Simulation summary

| Formula | Symmetry | Case | Functional | CBM depth below vacuum [eV] |
|---|---|---|---|---|
| Tl3ClBr2 | Immm | (001) surface, 13.7 Å film | HSE | 2.57 |